Task: estimate the MACE-MPA-0 (machine-learned potential) result for Co4CuIn in F-43m.
Answer: polycrystalline longitudinal sound velocity 4.977 km s⁻¹, isotropic aggregate VS 2.371 km s⁻¹ and Debye temperature ΘD from the average sound velocity 337.9 K

Q: What does r2SCAN meta-GGA give for Sc2AsSb in R-3m?
A: The polycrystalline longitudinal sound velocity is 5.284 km s⁻¹, the isotropic aggregate VS is 3.061 km s⁻¹ and the Debye temperature ΘD from the average sound velocity is 355.9 K.

Q: What does DFT (PBEsol) give for Al8P5Sb3 in Amm2?
A: The polycrystalline longitudinal sound velocity is 6.098 km s⁻¹, the isotropic aggregate VS is 3.384 km s⁻¹ and the Debye temperature ΘD from the average sound velocity is 392.4 K.

Task: estimate the PET-MAD-S 1.6 (machine-learned potential) result for Ir₇Sn in Fm3̄m, #225.
Answer: polycrystalline longitudinal sound velocity 4.882 km s⁻¹, isotropic aggregate VS 2.771 km s⁻¹ and Debye temperature ΘD from the average sound velocity 374.2 K

Task: estimate the DFT (PBEsol) result for IrCo₃Ni₂ in Amm2, #38.
Answer: polycrystalline longitudinal sound velocity 5.814 km s⁻¹, isotropic aggregate VS 3.107 km s⁻¹ and Debye temperature ΘD from the average sound velocity 462.3 K

Q: What does SevenNet-l3i5 (machine-learned potential) give for LaGa₂ in Fd3̄m, #227?
A: The polycrystalline longitudinal sound velocity is 3.174 km s⁻¹, the isotropic aggregate VS is 1.147 km s⁻¹ and the Debye temperature ΘD from the average sound velocity is 137.6 K.

Q: What does DFT (PBEsol) give for Pt₂GeSn in Fdd2, #43?
A: The polycrystalline longitudinal sound velocity is 3.990 km s⁻¹, the isotropic aggregate VS is 1.799 km s⁻¹ and the Debye temperature ΘD from the average sound velocity is 228.9 K.

Task: estimate the DFT (PBEsol) result for Ta₃Nb₂Fe in Cmmm, #65 (ferromagnetic order).
Answer: polycrystalline longitudinal sound velocity 4.609 km s⁻¹, isotropic aggregate VS 2.065 km s⁻¹ and Debye temperature ΘD from the average sound velocity 273.5 K

Task: estimate the PET-OMat-S (machine-learned potential) result for UCo₄In in F4̄3m, #216.
Answer: polycrystalline longitudinal sound velocity 4.373 km s⁻¹, isotropic aggregate VS 2.037 km s⁻¹ and Debye temperature ΘD from the average sound velocity 283.2 K

Q: What does DFT (PBEsol) give for HfSi in Fm3̄m, #225?
A: The polycrystalline longitudinal sound velocity is 4.548 km s⁻¹, the isotropic aggregate VS is 2.250 km s⁻¹ and the Debye temperature ΘD from the average sound velocity is 283.3 K.

Task: estimate the MACE-MPA-0 (machine-learned potential) result for LiAg3 in Pm-3m (on the lattice of PtAg3).
Answer: polycrystalline longitudinal sound velocity 3.466 km s⁻¹, isotropic aggregate VS 1.728 km s⁻¹ and Debye temperature ΘD from the average sound velocity 223.5 K

Task: estimate the PET-OMat-S (machine-learned potential) result for InVF6 in Fm-3m.
Answer: polycrystalline longitudinal sound velocity 6.471 km s⁻¹, isotropic aggregate VS 3.394 km s⁻¹ and Debye temperature ΘD from the average sound velocity 440.9 K

Q: What does MACE-MPA-0 (machine-learned potential) give for NaBaTiBiO₆ in F4̄3m, #216?
A: The polycrystalline longitudinal sound velocity is 6.062 km s⁻¹, the isotropic aggregate VS is 3.476 km s⁻¹ and the Debye temperature ΘD from the average sound velocity is 478.4 K.

Q: What does CHGNet 0.3.0 (machine-learned potential) give for rocksalt InN?
A: The polycrystalline longitudinal sound velocity is 4.230 km s⁻¹, the isotropic aggregate VS is 2.063 km s⁻¹ and the Debye temperature ΘD from the average sound velocity is 291.9 K.
In the lab, InN (P63mc) shows a Debye temperature of 660 K (298 K).

Task: estimate the r2SCAN meta-GGA result for IrCuO₄ in Cmmm, #65.
Answer: polycrystalline longitudinal sound velocity 5.934 km s⁻¹, isotropic aggregate VS 2.914 km s⁻¹ and Debye temperature ΘD from the average sound velocity 448.7 K

Q: What does PET-OMat-S (machine-learned potential) give for Ni₃Ag in Pm3̄m, #221?
A: The polycrystalline longitudinal sound velocity is 5.182 km s⁻¹, the isotropic aggregate VS is 2.653 km s⁻¹ and the Debye temperature ΘD from the average sound velocity is 382.2 K.